First-principles data

| Compound | Space group | Case | Theory | Remark | Result |
|---|---|---|---|---|---|
| A15 V3Ir | - | Pb_{Ir} defect, doped with 25% lead | rMS-RPBEl | - | D(E) averaged from about 0.4 eV below to about 0.4 eV above EF 0.961 states/eV per atom |
| Hf2ZrNi2Si3 | C2/m, #12 | Ga_{Si} defect (next to 1 Hf, 3 Ni, 1 Si and 4 Zr), doped with 8.33% gallium | DFT-HSE06 | - | D(E) averaged from about 0.4 eV below to about 0.4 eV above EF 0.372 states/eV per atom |
| CaY2HfP4 | P2/m, #10 | Hf_{Y}⁰ defect (site 1 of 2), 32 atoms per supercell | MVS | - | D(E) averaged from about 0.4 eV below to about 0.4 eV above EF 0.116 states/eV per atom |
| Ag2Cu3Al8 | Cmmm, #65 | Zn_{Ag} defect, 1-in-4 replacement | DFT-PBEsol | - | D(E) averaged from about 0.4 eV below to about 0.4 eV above EF 0.276 states/eV per atom |
| YRhAl5 | P4/mmm, #123 | - | HISS | - | D(E) averaged from about 0.4 eV below to about 0.4 eV above EF 0.217 states/eV per atom; isotropic shear modulus μ (Hill approximation) 76.14 GPa; Hill Young's modulus EH 184.1 GPa; elastic constant C11 214.1 GPa; elastic constant C12 43.24 GPa; elastic constant C13 54.00 GPa |
| TiWNiCu | P4mm, #99 | - | DFT-r2SCAN | - | D(E) averaged from about 0.4 eV below to about 0.4 eV above EF 0.764 states/eV per atom; spin polarization ratio near the Fermi energy 11.54 %; maximum local spin moment 0.638 Bohr magnetons |
| MgGa | Cmcm | - | DFT (LDA) | - | D(E) averaged from about 0.4 eV below to about 0.4 eV above EF 0.302 states/eV per atom |
| LaRh2PtB | P4/mmm | neutral N interstitial, 30-atom cell | optB88-vdW | - | D(E) averaged from about 0.4 eV below to about 0.4 eV above EF 0.295 states/eV per atom |
| Mg3Y3Cu2Zn | P31m, #157 | Fe_{Cu} defect, 1-in-6 replacement | DFT-HSE06 | - | D(E) averaged from about 0.4 eV below to about 0.4 eV above EF 0.599 states/eV per atom |
| TiTaAl2 | P4/mmm, #123 | Zn_{Al} defect, 1-in-16 replacement | BEEF-vdW | - | D(E) averaged from about 0.4 eV below to about 0.4 eV above EF 0.641 states/eV per atom |
| BaAu8Cu4 | C2/m, #12 | V_{Au}⁰ defect (14-fold site), 26 atoms per supercell | DFT-PBEsol | - | D(E) averaged from about 0.4 eV below to about 0.4 eV above EF 0.269 states/eV per atom |
| NbW3Se8 | Pmm2, #25 | Cl_{Se} defect (site 2 of 4), 1-in-16 replacement | r2SCAN+D3(BJ) | - | D(E) averaged from about 0.4 eV below to about 0.4 eV above EF 0.301 states/eV per atom |
| Y3Sn4 | Cmcm, #63 | - | DFT (LDA) | - | D(E) averaged from about 0.4 eV below to about 0.4 eV above EF 0.412 states/eV per atom |
| Co3Cu3Al8 | P-1 | neutral Cu vacancy (10-fold site), 28-atom cell | SOGGA11 | - | D(E) averaged from about 0.4 eV below to about 0.4 eV above EF 0.399 states/eV per atom |
| Ag9In2Bi | P4/mmm, #123 | C_{i}⁰ defect, 24 atoms per supercell | DFT-r2SCAN | - | D(E) averaged from about 0.4 eV below to about 0.4 eV above EF 0.270 states/eV per atom |
| Rh2AsSb | P21/c | - | DFT-r2SCAN | - | D(E) averaged from about 0.4 eV below to about 0.4 eV above EF 0.446 states/eV per atom |
| Co2Ni2Si3Ge5 | Cm, #8 | V_{Ge}⁰ defect (next to 2 Co, 2 Ge, 2 Ni and 5 Si), 36 atoms per supercell | DFT-r2SCAN | - | D(E) averaged from about 0.4 eV below to about 0.4 eV above EF 0.308 states/eV per atom |
| WIrRh2 | Amm2, #38 | Rh_{W}⁰ defect (site 1 of 2), 32 atoms per supercell | DFT-HSE06 | - | D(E) averaged from about 0.4 eV below to about 0.4 eV above EF 0.609 states/eV per atom |
| Ba2AuZn3 | Fmmm, #69 | Cu_{Au} defect, 1-in-4 replacement | DFT-PBEsol | - | D(E) averaged from about 0.4 eV below to about 0.4 eV above EF 0.678 states/eV per atom |
| 2H-VS2 | - | Sc_{V} defect, 1-in-8 replacement | vdW-DF-C09 | - | D(E) averaged from about 0.4 eV below to about 0.4 eV above EF 0.644 states/eV per atom; spin polarization ratio near the Fermi energy -7.27 %; net spin magnetic moment per cell 2.385 Bohr magnetons; maximum local spin moment 0.624 Bohr magnetons |
| Mg12Sc | I4/mmm, #139 | Zn_{Mg} defect (10-fold site), doped with 8.33% zinc | HSEsol | - | D(E) averaged from about 0.4 eV below to about 0.4 eV above EF 0.372 states/eV per atom |
| Ta2Ni9Al | P4/mmm, #123 | Al_{Ni}⁰ defect (site 4 of 4), 48 atoms per supercell | DFT-r2SCAN | - | D(E) averaged from about 0.4 eV below to about 0.4 eV above EF 0.778 states/eV per atom |
| VPt3 | P63/mmc, #194 | Cu_{Pt} defect, 1-in-18 replacement | DFT-r2SCAN | - | D(E) averaged from about 0.4 eV below to about 0.4 eV above EF 0.817 states/eV per atom; spin polarization ratio near the Fermi energy 45.20 %; net spin magnetic moment per cell 7.226 Bohr magnetons; maximum local spin moment 1.413 Bohr magnetons |
| Ba3Pt4Sn4 | I-42m, #121 | Sr_{Ba} defect, 1-in-9 replacement | DFT-r2SCAN | - | D(E) averaged from about 0.4 eV below to about 0.4 eV above EF 0.581 states/eV per atom |
| Ca2Rh3As | R-3m, #166 | V_{Ca}⁰ defect, 24 atoms per supercell | HISS | - | D(E) averaged from about 0.4 eV below to about 0.4 eV above EF 0.355 states/eV per atom |
| LaRh6Sn4 | P-6m2, #187 | - | DFT-PBEsol | - | D(E) averaged from about 0.4 eV below to about 0.4 eV above EF 0.487 states/eV per atom; isotropic shear modulus μ (Hill approximation) 53.39 GPa; Hill Young's modulus EH 144.4 GPa; elastic constant C11 227.6 GPa; elastic constant C12 137.4 GPa; elastic constant C13 130.8 GPa |
| Ba2AuSb | P4/mmm, #123 | Sb_{i}⁰ defect, 32 atoms per supercell | DFT-r2SCAN | doubtful | D(E) averaged from about 0.4 eV below to about 0.4 eV above EF 0.393 states/eV per atom |
| Fe2CoPt3Ni2 | Pmmm, #47 | Ru_{Fe} defect, 1-in-8 replacement | DFT-PBEsol | - | D(E) averaged from about 0.4 eV below to about 0.4 eV above EF 0.911 states/eV per atom; spin polarization ratio near the Fermi energy -34.60 %; net spin magnetic moment per cell 39.02 Bohr magnetons; maximum local spin moment 3.076 Bohr magnetons |
| Y4Sb3S | Cmmm, #65 | - | vdW-DF2 | - | D(E) averaged from about 0.4 eV below to about 0.4 eV above EF 0.296 states/eV per atom |
| AgCuNiSn | P21/m | neutral Cu vacancy, 32-atom cell | DFT (LDA) | - | D(E) averaged from about 0.4 eV below to about 0.4 eV above EF 0.416 states/eV per atom |
| lacunar spinel Ti4GaS8 | - | Br_{S} defect (3-fold site), doped with 12.5% bromine | DFT-PBEsol | - | D(E) averaged from about 0.4 eV below to about 0.4 eV above EF 0.639 states/eV per atom |
| Pt4CuSe8 | R-3m, #166 | - | BLYP | - | D(E) averaged from about 0.4 eV below to about 0.4 eV above EF 0.271 states/eV per atom |